| compound | system | theory | remark | result |
|---|---|---|---|---|
| iridium (111) surface with adsorbed CH | 1.03 nm² surface supercell | r2SCAN+rVV10//rev-vdW-DF2 | - | mean reaction energy per adsorbate for forming the adlayer from CH4(g) and H2(g), at 1.0 nm⁻² 0.41 eV; mean reaction energy per adsorbate for forming the adlayer from CH4(g) and H2(g), at 3.9 nm⁻² 0.52 eV; mean reaction energy per adsorbate for forming the adlayer from CH4(g) and H2(g), at 5.8 nm⁻² 0.61 eV; mean reaction energy per adsorbate for forming the adlayer from CH4(g) and H2(g), at 7.8 nm⁻² 0.69 eV; mean reaction energy per adsorbate for forming the adlayer from CH4(g) and H2(g), at 9.7 nm⁻² 0.78 eV; mean reaction energy per adsorbate for forming the adlayer from CH4(g) and H2(g), at 11.6 nm⁻² 0.89 eV |
| atomic fluorine adsorbed as a layer on Ru(0001) | 1.02 nm² surface supercell | r2SCAN+rVV10//rev-vdW-DF2 | a forced packing, past saturation | E_f per adsorbate at 23.6 nm⁻² (average, referenced to F2(g)) -1.79 eV |